Calculated properties

1. hexagonal NbN in P-6m2, #187, vacancy-mediated Pd diffusion, on N's site, paired with a vacancy of N: optB86b-vdW on r2SCAN geometries (remark: not checked against measurements; the host rearranges differently round the pair and the lone vacancy) impurity–vacancy binding energy (positive if attractive) 0.67 eV
2. trigonal Al3Ni2 in P-3m1, #164, vacancy-mediated Sb diffusion, on Al's site, paired with a vacancy of Al: optB86b-vdW on r2SCAN geometries (remark: not checked against measurements; the host rearranges differently round the pair and the lone vacancy; in the lowest pair an atom of Ni has filled the Al vacancy and left its own site empty) impurity–vacancy binding energy (positive if attractive) 0.84 eV
3. orthorhombic RhSi in Pnma, #62, vacancy-mediated Li diffusion, on Si's site, paired with a vacancy of Si, axes b < a < c: optB86b-vdW on r2SCAN geometries (remark: not checked against measurements) impurity–vacancy binding energy (positive if attractive) 0.16 eV
4. cubic AlIr in Pm-3m, #221, vacancy-mediated Zn diffusion, on Al's site, paired with a vacancy of Al: PBEsol on r2SCAN geometries (remark: not checked against measurements) impurity–vacancy binding energy (positive if attractive) -0.11 eV
5. orthorhombic Ni2Si in Pnma, #62, vacancy-mediated Ge diffusion, on Ni's site, paired with a vacancy of Ni, axes b < a < c: PBEsol on r2SCAN geometries (remark: not checked against measurements) impurity–vacancy binding energy (positive if attractive) 0.30 eV
6. hexagonal AlTa2C in P6_3/mmc, #194, vacancy-mediated Mg diffusion, on Al's site, paired with a vacancy of Al: DFT-r2SCAN (remark: not checked against measurements) impurity–vacancy binding energy (positive if attractive) -0.07 eV
7. cubic NiSi2 in Fm-3m, #225, vacancy-mediated Sb diffusion, on Si's site, paired with a vacancy of Si: optB86b-vdW on r2SCAN geometries (remark: not checked against measurements) impurity–vacancy binding energy (positive if attractive) 0.70 eV
8. orthorhombic MoN in Pnma, #62, vacancy-mediated K diffusion, on Mo's site, paired with a vacancy of Mo, axes b < c < a: RPBE on r2SCAN geometries (remark: not checked against measurements; the perfect host can distort, which makes this less sure; a structure wasn't relaxed in its final electronic state) impurity–vacancy binding energy (positive if attractive) 0.87 eV
9. hexagonal AlTi2N in P6_3/mmc, #194, vacancy-mediated Zn diffusion, on Al's site, paired with a vacancy of Al: optB86b-vdW on r2SCAN geometries (remark: not checked against measurements) impurity–vacancy binding energy (positive if attractive) -0.04 eV
10. tetragonal Nb4N3 in I4/mmm, #139, vacancy-mediated Cd diffusion, on Nb's site, paired with a vacancy of Nb: optB86b-vdW on r2SCAN geometries (remark: not checked against measurements) impurity–vacancy binding energy (positive if attractive) 0.31 eV
11. tetragonal Ti2N in P4_2/mnm, #136, vacancy-mediated Pd diffusion, on Ti's site, paired with a vacancy of Ti: PBEsol on r2SCAN geometries (remark: not checked against measurements) impurity–vacancy binding energy (positive if attractive) 0.56 eV
12. orthorhombic TiSi in Pnma, #62, vacancy-mediated Ta diffusion, on Ti's site, paired with a vacancy of Ti, axes b < c < a: optB86b-vdW on r2SCAN geometries (remark: not checked against measurements) impurity–vacancy binding energy (positive if attractive) 0.11 eV